Mg3Zn4Ga2 (C2/m) by r2SCAN → plasma frequency 6.59 eV, root mean square (RMS) electron velocity on the Fermi surface 10.2 ×10⁵ m/s, ρ0λ product 12.4 ×10⁻¹⁶ Ω m², minimum plasma energy ħω_p 5.78 eV, max. plasma freq. 7.46 eV, ρ0λ along the best axis 10.3 ×10⁻¹⁶ Ω m²
yttrium scandium phosphide YSc2P3 (No. 164) by r2SCAN → plasma frequency 2.43 eV, root mean square (RMS) electron velocity on the Fermi surface 6.91 ×10⁵ m/s, ρ0λ product 58.3 ×10⁻¹⁶ Ω m²
vanadium tungsten germanide V6W5Ge (No. 71) by r2SCAN → plasma frequency 3.82 eV, root mean square (RMS) electron velocity on the Fermi surface 3.54 ×10⁵ m/s, ρ0λ product 13.1 ×10⁻¹⁶ Ω m², minimum plasma energy ħω_p 3.49 eV, max. plasma freq. 4.14 eV, ρ0λ along the best axis 10.8 ×10⁻¹⁶ Ω m²
La2Pd3CuAs4 (P-4m2) by r2SCAN → plasma frequency 3.51 eV, root mean square (RMS) electron velocity on the Fermi surface 5.39 ×10⁵ m/s, ρ0λ product 23.1 ×10⁻¹⁶ Ω m², minimum plasma energy ħω_p 2.54 eV, max. plasma freq. 3.90 eV, ρ0λ along the best axis 18.8 ×10⁻¹⁶ Ω m²
Nb-Mn compound NbMn2 (No. 227) by r2SCAN → plasma frequency 1.69 eV, root mean square (RMS) electron velocity on the Fermi surface 1.25 ×10⁵ m/s, ρ0λ product 26.5 ×10⁻¹⁶ Ω m²
Nb-W-Mo compound Nb8W2Mo (No. 12) by r2SCAN → plasma frequency 6.09 eV, root mean square (RMS) electron velocity on the Fermi surface 5.13 ×10⁵ m/s, ρ0λ product 7.51 ×10⁻¹⁶ Ω m², minimum plasma energy ħω_p 5.94 eV, max. plasma freq. 6.26 eV, ρ0λ along the best axis 7.18 ×10⁻¹⁶ Ω m²
Mg-Pd-Zn compound Mg7Pd2Zn2 (No. 12) by r2SCAN → plasma frequency 5.88 eV, root mean square (RMS) electron velocity on the Fermi surface 9.36 ×10⁵ m/s, ρ0λ product 14.0 ×10⁻¹⁶ Ω m², minimum plasma energy ħω_p 5.30 eV, max. plasma freq. 6.15 eV, ρ0λ along the best axis 12.7 ×10⁻¹⁶ Ω m²
Y-Ir-Al compound YIr2Al3 (No. 191) by r2SCAN → plasma frequency 4.68 eV, root mean square (RMS) electron velocity on the Fermi surface 5.99 ×10⁵ m/s, ρ0λ product 15.7 ×10⁻¹⁶ Ω m², minimum plasma energy ħω_p 3.30 eV, max. plasma freq. 6.63 eV, ρ0λ along the best axis 9.07 ×10⁻¹⁶ Ω m²
Ta4NiP (I422) by r2SCAN → plasma frequency 3.32 eV, root mean square (RMS) electron velocity on the Fermi surface 3.62 ×10⁵ m/s, ρ0λ product 16.8 ×10⁻¹⁶ Ω m², minimum plasma energy ħω_p 2.66 eV, max. plasma freq. 4.36 eV, ρ0λ along the best axis 9.79 ×10⁻¹⁶ Ω m²
tantalum manganese phosphide TaMnP (No. 189) by r2SCAN → plasma frequency 2.51 eV, root mean square (RMS) electron velocity on the Fermi surface 2.78 ×10⁵ m/s, ρ0λ product 23.2 ×10⁻¹⁶ Ω m², minimum plasma energy ħω_p 2.25 eV, max. plasma freq. 2.96 eV, ρ0λ along the best axis 17.8 ×10⁻¹⁶ Ω m²
SnLa4As2Se (No. 10) by r2SCAN+rVV10 → plasma frequency 1.76 eV, root mean square (RMS) electron velocity on the Fermi surface 4.45 ×10⁵ m/s, ρ0λ product 73.8 ×10⁻¹⁶ Ω m², minimum plasma energy ħω_p 1.41 eV, max. plasma freq. 2.02 eV, ρ0λ along the best axis 54.2 ×10⁻¹⁶ Ω m²
LaY2Si6 (P6/mmm) by r2SCAN → plasma frequency 5.94 eV, root mean square (RMS) electron velocity on the Fermi surface 6.69 ×10⁵ m/s, ρ0λ product 9.94 ×10⁻¹⁶ Ω m², minimum plasma energy ħω_p 4.67 eV, max. plasma freq. 6.49 eV, ρ0λ along the best axis 8.59 ×10⁻¹⁶ Ω m²